formula	space group	case	method	result	experiment
Na$_2$Li$_2$SrP$_2$	R$\bar{3}$m, #166	Zn$_{Li}$ defect, 1 in every 14 substituted	DFT-r2SCAN	lattice constant a 4.421 Å; lattice constant c 25.89 Å; mean distance from the doped site to its 3 nearest neighbours 2.443 Å; change in volume per atom 0.054 %	-
Sc$_{17}$TiC$_{12}$	C2, #5	-	DFT-PBEsol	lattice constant a 9.817 Å; lattice constant b 5.640 Å; lattice constant c 15.88 Å	-
Mg2Ga2Al3	C2/m	(001) surface, 13.3 Å film	DFT-r2SCAN	surface energy 0.78 J/m2	-
KIrS$_2$	R3m, #160	-	DFT-PBEsol	lowest optical phonon at the zone centre (negative if imaginary) 104.7 cm⁻¹	-
Ga$_2$Ti$_2$O$_7$	P2$_1$/c, #14	(010) facet, 4.9 Å slab	HSEsol	computed band gap 4.53 eV	-
BaPdSi3	I4mm	-	MACE-MPA-0 (machine-learned potential)	energy of formation -0.48 eV/atom	-
YScIn2N4	I-4m2	(100) surface, 9.4 Å film	DFT-r2SCAN	electron affinity 2.75 eV	-
Ga$_2$AlB$_2$P$_5$	Cm, #8	-	r2SCAN+D4	computed smallest direct gap 1.224 eV	-
Ba$_3$Pd$_2$Ga$_2$	Immm, #71	(100) facet, 8.7 Å slab	DFT-PBEsol	work function 2.76 eV	-
AuCuGe$_4$P$_4$	P2/c, #13	-	BEEF-vdW	density of states within about 0.4 eV of the Fermi level 0.313 states/eV per atom	-
BaPt$_2$P$_3$	P2$_1$/c, #14	Pd$_{Pt}$ defect (site 1 of 3), 1 in every 8 substituted	PET-OMat-S (machine-learned potential)	substitution energy 0.46 eV	-
Ta2NbCoWMo4	Cm	-	EV93	density of states within about 0.4 eV of the Fermi level 0.661 states/eV per atom; spin polarisation near the Fermi level 12.38 %; largest spin moment on one atom 1.430 μB	-
FeAlGe	I4mm	neutral Al-on-Ge antisite, 27-atom cell, from the pure elements	DFT-PBEsol	defect formation energy -0.62 eV	-
Sc$_3$Ir$_3$Ge$_2$Si	P31m, #157	-	HSE03+SOC	density of states within about 0.4 eV of the Fermi level 0.257 states/eV per atom	-
Ba$_2$Pd$_6$BAs	R$\bar{3}$m, #166	P$_{B}$ defect, 1 in every 4 substituted	TM	density of states within about 0.4 eV of the Fermi level 0.519 states/eV per atom	-
Hf$_6$TiN$_7$	R$\bar{3}$, #148	Ti$_{Hf}^{0}$ defect, 28-atom host supercell	mBEEF	density of states within about 0.4 eV of the Fermi level 0.351 states/eV per atom	-
triple perovskite barium cobalt tantalate	-	V$_{O}^{0}$ defect (next to 2 Ta), 30-atom host supercell	PBEsol+DMFT	largest lasting moment of a d shell in the paramagnet 2.867 μB; largest instantaneous moment of a d shell 2.900 μB	-
Sc$_2$AgGa$_2$	C2/m, #12	(010) facet, 8.5 Å slab	DFT-HSE06	density of states within about 0.2 eV of the Fermi level 0.577 states/eV per atom	-
CaRh$_2$Ge$_2$	P4/nmm, #129	-	DFT-r2SCAN	volume 17.8 Å³/atom	-
Pb$_3$SnSe$_4$	P4/mmm, #123	(110) facet, 15.1 Å slab	SCAN+rVV10	electron affinity 3.80 eV	-
stannite-type copper cadmium tin selenide	-	Be$_{Cu}$ defect, 1 in every 10 substituted	DFT-PBEsol	substitution energy -0.31 eV	-
Ca$_3$Mg$_4$	I4/mmm, #139	-	DFT-PBEsol	bulk modulus 27 GPa	-
La$_5$Ag$_3$	P4/mmm, #123	(110) facet, 8.0 Å slab	HSEsol	density of states within about 0.2 eV of the Fermi level 0.764 states/eV per atom	-
GeBiSbTe4	Pm	sheet, 2 layers	DFT (LDA)	computed band gap 0.00 eV	bulk GeBiSbTe4 (trigonal, R-3m): band gap = 0.2 eV